Calculated properties

Formula; Method; Result
Ba4Ta2O9(0001) grown on AlN(0001)A; r²SCAN+rVV10 with HSE06 band edges; "valence offset (film less substrate) -1.95 eV; conduction offset (film less substrate) -2.00 eV"
SrCaSn(100) grown on CuBSe2(103); r²SCAN+rVV10 with HSE06 band edges; "valence offset (film less substrate) 0.832 eV; conduction offset (film less substrate) -0.893 eV"
R-3m Ge4As2Te7(0001) on P63/mmc MoTe2(0001), fit 2; r²SCAN+rVV10 with HSE06 band edges; valence offset (film less substrate) 0.834 eV
I4/m XeIF7(110) on I-4 Cu2ZnSnS4(001), fit 2; r²SCAN+rVV10 with HSE06 band edges; "valence offset (film less substrate) -0.229 eV; conduction offset (film less substrate) 3.13 eV"
P63/mmc MoSe2(0001) on Pbcn MgNb2O6(100); r²SCAN+rVV10 with HSE06 band edges; "valence offset (film less substrate) 1.37 eV; conduction offset (film less substrate) -2.41 eV"
TlSbTe2(0001) grown on Cu2CdSnTe4(101); r²SCAN+rVV10 with HSE06 band edges; "valence offset (film less substrate) 0.371 eV; conduction offset (film less substrate) -0.0301 eV"
hexagonal ZnS(0001)A grown on TeO2(110); r²SCAN+rVV10 with HSE06 band edges; "valence offset (film less substrate) -0.395 eV; conduction offset (film less substrate) -1.08 eV"
Im-3 IrAs3(110) on F-43m CdS(110); r²SCAN+rVV10 with HSE06 band edges; "valence offset (film less substrate) 1.97 eV; conduction offset (film less substrate) 0.584 eV"
P-4m2 InGaP2(100) [zincblende (110)] on Fm-3m CaF2(110); r²SCAN+rVV10 with HSE06 band edges; "valence offset (film less substrate) 5.66 eV; conduction offset (film less substrate) -2.05 eV"
BaO(100) grown on RbLaO2(10-14); r²SCAN+rVV10 with HSE06 band edges; "valence offset (film less substrate) 0.614 eV; conduction offset (film less substrate) -0.905 eV"
P42/mnm MnO2(110) on F-43m GaSb(110); r²SCAN+rVV10 with HSE06 band edges; "valence offset (film less substrate) -1.57 eV; conduction offset (film less substrate) -0.408 eV"
InVO4(010) grown on trigonal La2O3(0001); r²SCAN+rVV10 with HSE06 band edges; "valence offset (film less substrate) -1.07 eV; conduction offset (film less substrate) -1.69 eV"